r²SCAN gives NiPd$_{9}$In$_{2}$ (space group P4/mmm) a nearest neighbours (Ni–Pd) of 2.69 Å, a nearest neighbours (Pd–Pd) of 2.69 Å and a nearest neighbours (Pd–In) of 2.81 Å.
r²SCAN predicts that Pd3Cd2In2 (space group R-3m) has a resistivity times mean free path along worst axis of 19.0 ×10⁻¹⁶ Ω m².
r²SCAN gives TiPd$_{2}$Pt (space group Amm2) a unscreened plasma energy of free electrons of 2.49 eV, a lowest plasmon of 23.24 eV, a sunlight absorbed by an opaque piece of 39 %, a daylight through a 10 nm film of 11 %, a width of hyperbolic range of 0.00 eV and a mean interband ε2 from 800 to 2500 nm of 33.
r²SCAN+U predicts that BiNiAtO6 (space group P-31c) has a mean electron mass of 1.20 m_e.